Computed values

Q: What does PBE+U give for orthorhombic LaFeO3 [Pnma]?
A: The net magnetic moment μ is 0.00 Bohr magnetons per atom.
As measured, LaFeO3 (Pnma) has a saturation moment per atom of 0.0088 μB (orthorhombic perovskite, single crystal, in a saturating field, weak ferromagnetic moment of canted antiferromagnet, bulk).